Simulation summary

* Cr2AlSbSe6 in #146: PBEsol calculated density 5.269 g cm⁻³, mean nearest-neighbour (NN) spacing 2.535 Å, a-axis lattice constant 6.347 Å, c lattice constant 19.69 Å, mean distance d_avg of the 8 nearest atoms from the Sb site 2.969 Å